Simulation summary

r²SCAN+rVV10 predicts that the reaction TiCl4 → TiCl3* + Cl* (dissociative adsorption) on bare monoclinic HfO2(-111) (in-plane supercell area of 1.31 nm²) has a new Ti-O bond length in the product of 2.07 Å and a new Cl-Hf bond length in the product of 2.89 Å.